First-principles data

Q: What does r2SCAN give for tetragonal HfZrAg₃ in P4/nmm, No. 129?
A: The mean Bader basin volume (Hf) is 18.3 Å³, the mean Bader basin volume (Zr) is 15.4 Å³ and the mean Bader basin volume (Ag) is 20.4 Å³.